intergranular diffusion of O along the Σ5 (210)[001] symmetrical tilt boundary in fcc Rh; r²SCAN (remark: this method missed its lab check); relative stability of substitutional O (energy above the lowest-energy O state there): 0.38 eV; ΔE(O_i) relative to the most stable O state there: 0.00 eV
O diffusion along the bcc Mo Σ5[001](310) STGB; RPBE (remark: the same calculation in r2SCAN missed its lab check); relative stability of substitutional O (energy above the lowest-energy O state there): 1.09 eV; ΔE(O_i) relative to the most stable O state there: 0.00 eV